First-principles data

## Li4BeN2 (space group R-3m)
r²SCAN results
K0: 73 GPa